Computed values

With r2SCAN+SOC, we obtain for a (010)-oriented surface of NbPtGe [Pnma, no. 62] (5.9 Å slab) a work function of 4.5 eV.

Calculations on Ir replacing Ta (Ir_Ta) in wolframite-type gallium tantalate [P2/c, no. 13] (substitution level 1/4) with vdW-DF2 yield a net spin moment of the cell of 2 μB and a largest spin moment on one atom of 0.992 μB.

Calculations on a (110)-oriented surface of IrNiCu2 [P4mm, no. 99] (9.2 Å slab) with HSE12s yield a calculated band gap of 0.0 eV.

Calculations on a (110)-oriented surface of MgLa2Al [Fm-3m, no. 225] (10.8 Å slab) with HSE06 yield a calculated band gap of 0.0 eV.